compound & space group & system & theory & result & experiment \\
\hline
tetragonal MoRh8 & I4/mmm & - & r²SCAN & density ρ 12.23 g cm⁻³; energy relative to competing phases -18 meV per atom; cohesive energy 5.60 eV/atom; density of states at the Fermi energy 0.99 per eV per atom & - \\
orthorhombic Sr3RuO5 & Pnma & - & r²SCAN & density ρ 5.25 g cm⁻³; energy relative to competing phases 120 meV per atom; cohesive energy 5.25 eV/atom & - \\
hohmannite (Fe2O(SO4)2·8H2O) & - & - & r²SCAN+U+rVV10 & density ρ 2.35 g cm⁻³; energy relative to competing phases 4 meV per atom & density 2.2 g/cm³ (hohmannite, triclinic, specific gravity of mineral) \\
monoclinic Ir5Bi & P21/m & - & r²SCAN & density ρ 18.77 g cm⁻³; energy relative to competing phases 48 meV per atom; cohesive energy 6.28 eV/atom; density of states at the Fermi energy 0.79 per eV per atom & - \\
LaTh2 & P-3m1 & - & r²SCAN+rVV10 & density ρ 10.36 g cm⁻³; cohesive energy 5.62 eV/atom; density of states at the Fermi energy 1.413 per eV per atom & - \\
wurtzite-derived BeCN2 & - & - & r²SCAN+rVV10 & density ρ 3.33 g cm⁻³; cohesive energy 5.83 eV/atom & - \\
monoclinic MnSi2Bi & P2/m & - & r²SCAN+rVV10 & density ρ 7.72 g cm⁻³; energy relative to competing phases 78 meV per atom; cohesive energy 4.04 eV/atom; density of states at the Fermi energy 0.24 per eV per atom & - \\
orthorhombic RuIrTaSe6 & Pmn21 & - & r²SCAN & density ρ 7.74 g cm⁻³; energy relative to competing phases 37 meV per atom; cohesive energy 4.70 eV/atom & - \\
hexagonal Pr3Lu3CrSbTe & P-6 & - & r²SCAN & density ρ 7.93 g cm⁻³; energy relative to competing phases 30 meV per atom; density of states at the Fermi energy 0.34 per eV per atom & - \\
cubic Ta3Fe2Si & Fd-3m & - & r²SCAN & density ρ 13.00 g cm⁻³; energy relative to competing phases 52 meV per atom; cohesive energy 6.62 eV/atom; density of states at the Fermi energy 0.54 per eV per atom & - \\
monoclinic GdMoO5 & P21/c & - & r²SCAN & density ρ 5.32 g cm⁻³; energy relative to competing phases 53 meV per atom; cohesive energy 6.01 eV/atom & - \\
orthorhombic TiVNO7 & Pna21 & - & r²SCAN+rVV10 & density ρ 3.04 g cm⁻³; energy relative to competing phases 75 meV per atom; cohesive energy 5.36 eV/atom & - \\
Au2HfO5 & P1 & - & r²SCAN & density ρ 10.76 g cm⁻³; energy relative to competing phases 148 meV per atom; cohesive energy 4.79 eV/atom & - \\
monoclinic MgCoCuZn2As3 & P21/m & - & r²SCAN+rVV10 & density ρ 6.09 g cm⁻³; energy relative to competing phases 135 meV per atom; cohesive energy 3.14 eV/atom; density of states at the Fermi energy 0.26 per eV per atom & - \\
cubic TmFeRh2 & Fm-3m & - & r²SCAN & density ρ 11.22 g cm⁻³; energy relative to competing phases 116 meV per atom; density of states at the Fermi energy 0.66 per eV per atom & - \\
tetragonal Zr2TaNb2Mn6Fe2Al2 & I-4 & - & r²SCAN & density ρ 7.59 g cm⁻³; energy relative to competing phases 71 meV per atom; cohesive energy 4.70 eV/atom; density of states at the Fermi energy 0.72 per eV per atom & - \\
orthorhombic Rb2FeAl3 & Pmma & - & r²SCAN & density ρ 2.43 g cm⁻³; energy relative to competing phases 134 meV per atom; cohesive energy 2.84 eV/atom; density of states at the Fermi energy 0.48 per eV per atom & - \\
orthorhombic Zr2VSi & Pbcm & - & r²SCAN & density ρ 6.00 g cm⁻³; energy relative to competing phases 37 meV per atom; cohesive energy 5.76 eV/atom; density of states at the Fermi energy 0.61 per eV per atom & - \\
rhombohedral YFe3 & R-3m & - & r²SCAN & density ρ 6.74 g cm⁻³; energy relative to competing phases 28 meV per atom; cohesive energy 4.52 eV/atom; density of states at the Fermi energy 0.58 per eV per atom & - \\
monoclinic Fe3Sb2 & C2/m & - & r²SCAN+rVV10 & density ρ 7.86 g cm⁻³; energy relative to competing phases 229 meV per atom; cohesive energy 3.84 eV/atom; density of states at the Fermi energy 0.54 per eV per atom & - \\
hexagonal Mg2Sn3O8 & P63mc & - & r²SCAN & density ρ 5.61 g cm⁻³; energy relative to competing phases 67 meV per atom; cohesive energy 4.91 eV/atom & - \\
tetragonal Ag2Mg2SiO5 & I4/mcm & - & r²SCAN & density ρ 5.29 g cm⁻³; energy relative to competing phases 323 meV per atom; cohesive energy 4.68 eV/atom & - \\
orthorhombic AgAu6Cd2In & Pmmm & spin polarization neglected & r²SCAN+rVV10 & density ρ 15.00 g cm⁻³; cohesive energy 3.29 eV/atom; density of states at the Fermi energy 0.282 per eV per atom & - \\
In2O & P6222 & - & r²SCAN & density ρ 5.96 g cm⁻³; energy relative to competing phases 107 meV per atom; cohesive energy 3.47 eV/atom; density of states at the Fermi energy 0.11 per eV per atom & In2O (phase not stated): density 6.99 g/cm³ \\
tetragonal Ta10Ag10Zn17Ge4 & P4/m & - & r²SCAN & density ρ 10.99 g cm⁻³; cohesive energy 3.74 eV/atom; density of states at the Fermi energy 0.304 per eV per atom & - \\
orthorhombic Mo2N3 & Cmc21 & - & r²SCAN & density ρ 4.57 g cm⁻³; energy relative to competing phases 313 meV per atom; cohesive energy 5.34 eV/atom; density of states at the Fermi energy 0.49 per eV per atom & - \\
GaRuO4 & I41md & - & r²SCAN & density ρ 6.30 g cm⁻³; energy relative to competing phases 4 meV per atom; cohesive energy 4.88 eV/atom & - \\
monoclinic HfTi2N4 & C2/c & - & r²SCAN & density ρ 6.81 g cm⁻³; energy relative to competing phases 81 meV per atom; cohesive energy 6.66 eV/atom & - \\
orthorhombic PbMg2O4 & Pnma & - & r²SCAN & density ρ 6.39 g cm⁻³; energy relative to competing phases 128 meV per atom; cohesive energy 4.52 eV/atom & - \\
orthorhombic Mn13O16(PO4)2 & I212121 & - & r²SCAN+U & density ρ 4.62 g cm⁻³; energy relative to competing phases 21 meV per atom & - \\
orthorhombic GeRu2O7 & C2221 & - & r²SCAN+rVV10 & density ρ 6.37 g cm⁻³; energy relative to competing phases 0 meV per atom; cohesive energy 5.06 eV/atom; density of states at the Fermi energy 0.08 per eV per atom & - \\
orthorhombic Ti6CuGa & Pmm2 & - & r²SCAN & density ρ 5.42 g cm⁻³; energy relative to competing phases 100 meV per atom; cohesive energy 4.47 eV/atom; density of states at the Fermi energy 0.81 per eV per atom & - \\